Calculated properties

crystal; case; functional; remark; result
rearranged form of bare monoclinic HfO2(001); recoil ejection of Hf from the surface, 1.06 nm² slab at 0 K, Hf launched at 15.09 eV along the outward normal from 0.92 Å below the top atom, 5 bonds to substrate O, single run; r2SCAN molecular dynamics; may be off, as the trajectory didn't conserve energy well; largest slab-atom displacement at the moment the ejected HfO2 comes clear 0.47 angstrom
surface reaction cyclo[C(CCH)CHCHCHCH](ads) → cyclo[C(C)CHCHCHCH](ads) + CH(ads) on Mo(110); -; optB88-vdW//rev-vdW-DF2; not checked against measurements; energy change of the surface reaction, each species adsorbed on its own -0.04 eV
isolated slab of 3 cation layers cleaved from bulk rutile TiO2 (P42/mnm) along the (110) plane; no adsorbates; one-shot HSE06 on r2SCAN+rVV10 orbitals and geometries; "not checked against measurements; one-shot gaps come out too wide in this compound; the k-mesh can miss a band edge"; electron affinity measured from the bulk EC to the mean of the two surface vacuum levels 4.53 eV
gas-phase dissociative ionization e⁻ + AsCl2(SMe) → AsCl(SMe)⁺ + Cl + 2 e⁻; -; PBE0-D3(BJ)//ωB97X-D3(BJ); not checked against measurements; thermochemical threshold at 0 K 10.80 eV
Si(100)-(2×1), with one H on each dimer atom; "etch step Cl(g) → Cl (on its neighbour Si), with none of the surface's bonds parted (the first reaction of Cl• near the Si-Si back bond of (*Si)2SiCl2; once the site has reacted with 1 HCl), 1.18 nm² cell"; rev-vdW-DF2//r2SCAN+rVV10; "r2SCAN+rVV10 missed its lab check on barriers; a barrierless path may exist; a structure isn't fully relaxed; another bond may react more easily; its electronic state is in doubt; semilocal DFT tends to lower or remove radicals' barriers; the etchant has already bound at the start; the saddle may be that of another motion"; energy barrier from the start of the reaction path 0.02 eV
gas-phase dissociative electron attachment e⁻ + Hnacnac → nacnac + H⁻; parent molecule: N,N'-dimethyl-2,4-pentanediimine (enamine), nacnac: the neutral radical of the N,N'-dimethyl-2,4-pentanediiminato ligand; ωB97M-V//ωB97X-D3(BJ); not checked against measurements; thermochemical threshold at 0 K 3.10 eV
β-Si3N4(0001) (6.0 NH2/nm², 6.0 NH/nm²); "surface N atom (bonded to 2 H and Si, and to F of the adsorbate; donating an H bond to F; level with the adsorbate-free surface's top heavy atom) beside reacted ClF3 (split into ClF2 (with no bond to the surface) and F (on N)), surface concentration Γ = 0.67 nm⁻²"; HSE06 ΔSCF on r2SCAN+rVV10 geometries; "its lab check passed, but had no case like this; other products may be lower; less sure, as electrons probably drifted into a level that the hole pulls down"; "N 1s binding energy (referenced to the vacuum level of the adsorbate-free surface, calibrated to one measured line) 406.44 eV; N 1s core-level shift with respect to the substrate line 6.00 eV"
bare (001) face of TiSi2 in the C54 structure (Strukturbericht notation); "reaction Ru(acac)2(CO)2 → Ru(acac)2(CO)* + CO* (with further changes of bonds; Ru(acac)2(CO)2 = bis(acetylacetonato)dicarbonylruthenium), cell footprint 1.57 nm², gas pressure set to 10 Pa"; transition-state theory on rev-vdW-DF2//r2SCAN+rVV10; "this method missed its lab check on sticking probabilities; a lower path may exist; a lower, reacted state exists; includes a rearrangement of the surface; the adsorbed molecule has a nearly broken bond; the slab has a lower form; with estimated vibrations"; decadic logarithm of the rate coefficient in s⁻¹ for reaction out of the adsorbed state at 250 °C -7.9